| formula | case | method | length of the Ni–N bond in the adsorbed state [Å] |
|---|---|---|---|
| Ni(Me-amd) adsorbed on Ni/Si-terminated NiSi(010) (axes b < a < c) | Me-amd: N,N'-dimethylacetamidinate | rev-vdW-DF2 | 2.04 |